Calculated properties

| Formula | Space group | experimental value | Method | Remark | E_form [eV/atom] |
|---|---|---|---|---|---|
| Au2ZrHf | Pmmm | - | GGA-PBEsol | - | -0.50 |
| CsScS2 | P63/mmc | - | r2SCAN meta-GGA | - | -1.98 |
| ThSe2Cl2 | C2/m | - | r2SCAN+D3(BJ) | - | -1.90 |
| Al2GaTe3 | C2/m | - | HSE06+D3(BJ) | - | -0.40 |
| Zn4Be2S2TeSe3 | C2 | - | r2SCAN+D3(BJ) | doubtful: it includes the strain energy of another functional's geometry | -0.83 |
| Al3Cd3SbAs2Se3 | Cm | - | rSCAN | doubtful: it includes the strain energy of another functional's geometry | -0.63 |
| Mn4BeSe2Te3 | Cm | - | SevenNet-l3i5 (machine-learned potential) | not the ground state | -0.27 |
| SrAgSb | P-6m2 | - | HSE06 hybrid DFT | doubtful: it includes the strain energy of another functional's geometry | -0.80 |
| MoMgO4 | C2/c | MoMgO4 (C2/m): formation enthalpy = -329.9 kcal/mol (298 K) | r2SCAN+D3(BJ) | - | -2.42 |
| Ti2Hf2SSe7 | P3m1 | - | r2SCAN+D3(BJ) | - | -1.45 |
| PtTa5 | Cmmm | - | BEEF-vdW | - | -0.21 |
| CrFe2Pd2 | I4/mmm | - | optB88-vdW | doubtful | 0.06 |
| HgRu3SiGe | I4/mmm | - | DFT-LDA | doubtful: it includes the strain energy of another functional's geometry | -0.18 |
| HfZr3Ge2N2 | P3m1 | - | vdW-DF-cx | doubtful: it includes the strain energy of another functional's geometry | -1.42 |
| HgCd5S4Te2 | P1 | - | WC | doubtful: it includes the strain energy of another functional's geometry | -0.44 |
| BiIn2SbSe4Te2 | Cm | - | DFT-LDA | doubtful: it includes the strain energy of another functional's geometry | -0.34 |
| ScSbS2 | C2/c | - | r2SCAN meta-GGA | - | -1.35 |
| Ni2AuAg | Fm-3m | - | GGA-PBEsol | - | 0.17 |
| LaNbO4 | P4/nbm | - | HSE06 hybrid DFT | - | -3.25 |
| Li6OTe2 | Fm-3m | - | SevenNet-l3i5 (machine-learned potential) | - | -1.22 |
| chalcopyrite SnMgAs2 | - | - | DFT-LDA | - | -0.28 |
| InPtRhTi | I-4m2 | - | GGA-PBEsol | - | -0.72 |
| SnCdO3 | P21/m | - | DFT-LDA | doubtful: it includes the strain energy of another functional's geometry | -1.69 |
| SrHfAs2O8 | P-3m1 | - | TM | - | -2.24 |
| Fe2SrPAs | I4mm | - | DFT-LDA | - | -0.84 |
| TiRuHfSi2 | I-4m2 | - | HSE06 hybrid DFT | - | -0.78 |
| AlAuSe2 | I-42d | - | SevenNet-l3i5 (machine-learned potential) | - | -0.44 |
| RhTi3Hf2 | R-3m | - | SevenNet-l3i5 (machine-learned potential) | - | -0.36 |
| ZrMoSe4 | Pmmn | - | r2SCAN+rVV10 | - | -0.97 |
| Al3InAsSb3 | R3m | - | rMS-RPBEl | doubtful: it includes the strain energy of another functional's geometry | -0.19 |
| BeZnGe2As4 | I-42m | - | r2SCAN+SOC | doubtful: it includes the strain energy of another functional's geometry | -0.23 |
| AuPtCa2 | Amm2 | - | rev-vdW-DF2 | - | -0.87 |